orthorhombic GdCo4Sn4Ge2 (gadolinium cobalt tin germanide) in #42 was studied in PBE+U, where its magnetic moment equals 0.00 μB per atom.
BaCaVO4 in I4mm (-1.5% biaxial strain in the (100) plane) was studied in DFT (PBEsol), where its magnetic moment equals 0.12 μB per atom.
orthorhombic Ag2Co2Ge2O7 in #40 was studied in r2SCAN meta-GGA, where its magnetic moment equals 0.00 μB per atom.
Within DFT (PBEsol), hexagonal intermetallic CoCu in #194 (uniaxially strained by +0.8% along [1-100]) is found to have a magnetic moment of 0.77 μB per atom.
trigonal intermetallic TaNbCo4 in #164 was studied in DFT (PBE), where its magnetic moment equals 0.33 μB per atom.
Within DFT-LDA, monoclinic intermetallic Fe2CoNi in #10 ((100) in-plane biaxial strain of -2.4%) is found to have a magnetic moment of 1.84 μB per atom.
rock-salt GdN was studied in LDA (VWN), where its magnetic moment equals 3.50 μB per atom. When it is measured, the saturation moment per atom is 3.5 μB.
hexagonal Y4Fe16B3C in #187 was studied in DFT (PBE), where its magnetic moment equals 1.25 μB per atom.
FeRhNiAl in Pmmm (on the lattice of FeRhPtAl) was studied in r2SCAN meta-GGA, where its magnetic moment equals 1.03 μB per atom.
tetragonal intermetallic CoNiAl2 in #123 was studied in PW91, where its magnetic moment equals 0.13 μB per atom.
Within DFT (PBE), trigonal CrMnPSb in #156 is found to have a magnetic moment of 1.24 μB per atom.
Within DFT (PBEsol), orthorhombic intermetallic Mn2FeNi3 in #47 (+6.75% shear, axes [010] and [100]) is found to have a magnetic moment of 1.90 μB per atom.
Within vdW-DF, layered Li2MnO3 in #12 is found to have a magnetic moment of 0.00 μB per atom.
orthorhombic intermetallic Fe3CoPt3Ni5 in #47 was studied in r2SCAN meta-GGA, where its magnetic moment equals 1.37 μB per atom.
Within AM05, gamma′-Ni3Al in #221 (remark: doubtful: the smearing may have much effect on the result) is found to have a magnetic moment of 0.00 μB per atom. When it is measured, the saturation moment per atom is 0.0563 μB (magnetization measurement).
tetragonal La2NiSiO6 in #123 was studied in DFT (PBE) (remark: not the ground state), where its magnetic moment equals 0.06 μB per atom.